Computed values

## AlAsO4 (space group P21)
HSE06 results
mean distance from the As site to its 4 nearest neighbours: 1.664 Å

## AsBr2Cd3Cl (space group No. 6)
PBEsol results
mean distance from the As site to its 4 nearest neighbours: 2.536 Å

## Al2AsIn2N3 (space group No. 5)
r2SCAN results
mean distance from the As site to its 4 nearest neighbours: 2.430 Å

## AlAsGa3N3 (space group No. 8)
r2SCAN results
mean distance from the As site to its 4 nearest neighbours: 2.284 Å